Calculated properties

Formula  Space group  Case  Method  Remark  Result
decomposition of CHCCHCC* to CCCHCC* + H* over Al/Co-terminated CoAl(110) in the presence of preadsorbed atomic oxygen (4.4 atoms/nm²)  -  supercell area of 0.91 nm²  r2SCAN+rVV10//rev-vdW-DF2  not checked against measurements; the energy of spin polarization is rev-vdW-DF2's; the layer rearranges into a lower form than its reference; the slab's lower magnetic state isn't used  reaction energy at infinite separation of the adsorbed species -0.50 eV
H_Pd in Pd(100) (site depth 1.9 Å)  -  H at the vacancy edge, cost of creating the vacancy included  rev-vdW-DF2  -  perpendicular height of hydrogen measured from the outermost atoms of the clean surface 0.25 angstrom; H off-centering distance 2.18 angstrom; distance between H and the closest Pd atom 1.94 angstrom; net Bader charge of H -0.07 e; maximum host-atom displacement Δr_max 0.11 angstrom
antipolar Pbca phase of Hf0.25Zr0.75O2 with 3.12% Ge substitution on the cation sublattice  -  cell and ions relaxed to zero stress, single Zr24Hf7GeO64 SQS cell  r2SCAN  not checked against measurements  energy relative to the polar orthorhombic Pca2_1 phase 5.3 meV per formula unit
transition state of the gas-phase ligand exchange Rh(Me-amd)(CO)2 + AlCl3 → RhCl(CO)2 + Al(Me-amd)Cl2  -  singlet path, step 1 of 2; Me-amd: N,N'-dimethylacetamidinate  ωB97X-D3(BJ)  -  d(Rh–N) for the bond broken by the reaction 2.07 angstrom; bond order (Mayer) of the Rh–N bond broken on going from reactants to products 0.48; d(Al–Cl) for the bond broken by the reaction 2.17 angstrom; bond order (Mayer) of the Al–Cl bond broken on going from reactants to products 0.89; Rh–Cl distance (bond formed in the reaction) 2.61 angstrom; rhodium-chlorine bond order from Mayer analysis for the bond that the reaction forms 0.39
hafnium zirconium oxide HfZrO4  Pc  La replacing Zr (LaZr), polar orthorhombic phase, Hf and Zr in alternate (001) planes, charge +1, spin 1, about C1 symmetry, nucleus: Zr with 7 O at 2.02 to 2.28 Å, 7.23 Å from the atom with the most spin  r2SCAN on HSE06 geometries  a lower, rearranged state exists; the defect's images may have set the spin's place; the isotropic part is numerically unsure by about 3 MHz; the isotropic part lacks core polarization; in a test radical the isotropic part was over 25% off the all-electron value  isotropic component of the ⁹¹Zr hyperfine tensor 6.49 MHz
gaseous ZrF2Cl2  -  name: dichlorodifluorozirconium  binary-encounter-Bethe (BEB) theory on G0W0 levels//ωB97X-D3(BJ)  not checked against measurements  maximum total ionisation cross section by electron impact 12.4 Å²; peak position of the electron-impact ionization cross section 84 eV
CdTe  F-43m  cleavage on the (100) plane, cut between atomic planes 1.64 Å apart, with Te outermost on one side and Cd on the other  r2SCAN  -  surface broken bond density Db 9.3 per nm²; longitudinal stiffness coefficient C_nnnn along the plane normal n 52 GPa
Si(001)/SiO2 system  -  Si dangling bond (backed by three Si, a centre of the Pb family) near the interface, 0.9 Å into the Si from interface 1, total charge 0, reaction: Si-F + H2O → Si-OH + HF  r2SCAN + harmonic transition-state theory  one path at one site in one model; the products have a lower arrangement; only H's modes are counted, with one too many at the saddle; no tunnelling; not checked against measurements  reverse H/D kinetic isotope effect at 125 °C 1.9; reverse H/D kinetic isotope effect at 400 °C 1.5